Calculated properties

Rb2HfF6 in P-3m1, (01-11) surface, ending in 2 F over F | DFT-r2SCAN | outer atoms move out from slab middle (F): -0.07 Å